HSE06 predicts that a trigonal TaTi2SiC4(11-20) slab (P3m1) (4.9 Å thick film) (remark: doubtful: it includes the strain energy of another functional's geometry) has a surface energy σ of 2.05 J m⁻².
GGA-PBEsol gives a hexagonal tantalum metal(0001) slab (P63/mmc) (9.3 Å thick film) a surface energy σ of 3.66 J m⁻². Experiment gives Ta (Im-3m) a mean surface energy of 2.5 J/m² (at the melting point).